When Ba4TiBi4 in P-43n is calculated with r2SCAN+rVV10, the formation energy is -1.01 eV/atom. We ran r²SCAN on As<sub>2</sub>CePt<sub>2</sub>Sr in P-3m1 and found that its formation energy is -1.30 eV/atom.